Computed values

- GeO2/Ge(001), Ge atom (bonded to 3 Ge at 2.42 to 2.47 Å; 0.0 Å from the defect's centre; 0.8 Å into the Ge from the interface) at a Ge dangling bond (backed by three Ge) (charge 0; spin moment 1 μB; 0.8 Å into the Ge from the interface) in a stack: HSE06 (remark: one small model of the interface) IAO atomic charge of germanium in the electronic ground state 0.02 e